Computed values

- CuB2O4 (copper metaborate) (C2/c, monoclinic): r²SCAN+U density 4.56 g/cm³, energy above competing phases 111 meV/atom [experiment: CuB2O4 (I-42d): density 3.859 g/cm³ (298 K)]
- PmP2O6Br (P21/c, monoclinic): r²SCAN+rVV10 formation energy -2.65 eV/atom
- Sr5V3O12F (strontium fluorovanadate) (P63/m, hexagonal): hybrid DFT (HSE06) magnetic moment 0.00 μB/atom
- NbAsO3 (P-1, triclinic): r²SCAN+rVV10 formation energy -2.22 eV/atom
- Ba2HfReN5 (Pnma): DFT (r2SCAN) density 7.79 g/cm³, energy above competing phases -89 meV/atom, cohesive energy 5.86 eV/atom
- zinc-blende manganese mononitride (F-43m, cubic), double counting: following, bands: pbesol, kelvin: 600: PBEsol+DMFT at 600 K magnetic ions' share of the states at the poorer edge of the gap by DMFT, taken as 0 if there is no gap or a wide band sets it 0.00 %
- HfFe2Si2 (Pbcm): DFT (r2SCAN) volume 13.2 Å³/atom
- CrF5 (Pbcm): r²SCAN+U+rVV10 bulk modulus 18 GPa
- CoTiW2S6 (P-62m, hexagonal): r²SCAN+rVV10 volume 17.2 Å³/atom
- AsSe2 (C2, monoclinic): r²SCAN+rVV10 shear modulus 9 GPa, Young's modulus 24 GPa
- Zr3O5Se (Pmmn, orthorhombic): r²SCAN+rVV10 bulk modulus 100 GPa
- CaCrSb (P4/nmm, tetragonal): r²SCAN+rVV10 shear modulus 34 GPa, Young's modulus 84 GPa
- V5Mn2Zn3 (P4/mmm, tetragonal): DFT (r2SCAN) density 6.77 g/cm³, energy above competing phases 76 meV/atom, cohesive energy 3.49 eV/atom, states at Fermi level 0.40 per eV per atom
- LaAu2InO4 (P-3): DFT (r2SCAN) density 9.20 g/cm³, energy above competing phases 98 meV/atom, cohesive energy 4.81 eV/atom
- Mn2ZnAl (Fm-3m, cubic): DFT (r2SCAN) energy above competing phases 44 meV/atom, states at Fermi level 0.50 per eV per atom
- SrPtZn4 (P-6m2, hexagonal): DFT (r2SCAN) magnetic moment 0.00 μB/atom